First-principles data

AuAg3 (R-3m), (11-20) surface, 7.2 Å film / GGA-PBEsol (remark: doubtful) / density of electronic states g(E) within roughly 0.2 eV on either side of the Fermi level: 0.332 states/eV per atom
delta-Ni2Al3 (P-3m1) / GGA-PBE / density of electronic states g(E) within roughly 0.2 eV on either side of the Fermi level: 0.273 states/eV per atom
TaSnSe4 (P2/m), 2D sheet, 2L / LDA / density of electronic states g(E) within roughly 0.2 eV on either side of the Fermi level: 0.417 states/eV per atom
InGaPSb (P3m1) / LDA / density of electronic states g(E) within roughly 0.2 eV on either side of the Fermi level: 0.173 states/eV per atom / mean carrier speed at the Fermi energy: 3.609 10⁵ m/s
CaPd2As2 (I4/mmm) / r²SCAN / density of electronic states g(E) within roughly 0.2 eV on either side of the Fermi level: 0.364 states/eV per atom
MnP-type PdGe(001) surface (Pnma), film 12.7 angstroms in thickness / GGA-PBE / density of electronic states g(E) within roughly 0.2 eV on either side of the Fermi level: 0.442 states/eV per atom
TiTaGe2Si2(100) surface (C2), film 4.3 angstroms in thickness / r²SCAN / density of electronic states g(E) within roughly 0.2 eV on either side of the Fermi level: 0.376 states/eV per atom
hcp Fe (P63/mmc), (0001) surface, 3.8 Å film / GGA-PBE (remark: doubtful) / density of electronic states g(E) within roughly 0.2 eV on either side of the Fermi level: 2.053 states/eV per atom
In3Sr (P63/mmc), (0001) surface, 5.0 Å film / WC (remark: doubtful) / density of electronic states g(E) within roughly 0.2 eV on either side of the Fermi level: 0.648 states/eV per atom
La4BiSb (I4mm) / r²SCAN / density of electronic states g(E) within roughly 0.2 eV on either side of the Fermi level: 1.220 states/eV per atom
alpha-Zr(11-20) surface, film 9.7 angstroms in thickness / GGA-PBE / density of electronic states g(E) within roughly 0.2 eV on either side of the Fermi level: 1.107 states/eV per atom
δ-WN (P-6m2), (11-20) surface, 7.1 Å film / r²SCAN / density of electronic states g(E) within roughly 0.2 eV on either side of the Fermi level: 0.508 states/eV per atom
CoPtGeSi (P2_1) / revPBE / density of electronic states g(E) within roughly 0.2 eV on either side of the Fermi level: 0.377 states/eV per atom
beta-Sn (I41/amd), (110) surface, 12.4 Å film / PW91 / density of electronic states g(E) within roughly 0.2 eV on either side of the Fermi level: 0.570 states/eV per atom
Hg(11-20) surface (P6/mmm), film 14.0 angstroms in thickness / GGA-PBE / density of electronic states g(E) within roughly 0.2 eV on either side of the Fermi level: 0.178 states/eV per atom
FeCoAs2 (Pmn21), (010) surface, 5.2 Å film / GGA-PBE (remark: doubtful) / density of electronic states g(E) within roughly 0.2 eV on either side of the Fermi level: 1.141 states/eV per atom
Sr2LaTaAs4(100) surface (C2/m), film 21.4 angstroms in thickness / revPBE (remark: doubtful) / density of electronic states g(E) within roughly 0.2 eV on either side of the Fermi level: 0.288 states/eV per atom
YCl (R-3m), 2D sheet, 2L / GGA-PBE / density of electronic states g(E) within roughly 0.2 eV on either side of the Fermi level: 1.592 states/eV per atom
Nb2RhGa (Pmmm) / GGA-PBE / density of electronic states g(E) within roughly 0.2 eV on either side of the Fermi level: 0.594 states/eV per atom
body-centered cubic Mo(001) surface, film 6.3 angstroms in thickness / GGA-PBE / density of electronic states g(E) within roughly 0.2 eV on either side of the Fermi level: 1.320 states/eV per atom
ordered Zr0.5Ti0.5Si2(110) surface (F222), film 8.6 angstroms in thickness / r²SCAN / density of electronic states g(E) within roughly 0.2 eV on either side of the Fermi level: 0.568 states/eV per atom
D03-ordered Fe3Al(110) surface, film 4.0 angstroms in thickness / r²SCAN / density of electronic states g(E) within roughly 0.2 eV on either side of the Fermi level: 0.786 states/eV per atom / spin polarisation of the electronic states near the Fermi level: -40.32 % / maximum local spin moment: 2.704 Bohr magnetons
TaW (Cmmm) / WC / density of electronic states g(E) within roughly 0.2 eV on either side of the Fermi level: 0.762 states/eV per atom / mean carrier speed at the Fermi energy: 6.274 10⁵ m/s
PtPdGe2(010) surface (Pmc2_1), film 18.5 angstroms in thickness / AM05 / density of electronic states g(E) within roughly 0.2 eV on either side of the Fermi level: 0.433 states/eV per atom